{"formula": "MgZnO2", "sg": "P3m1", "case": "-0.5% uniaxial strain along [1-100]", "xc": "GGA-PBE", "static dielectric constant ε0": 7.8}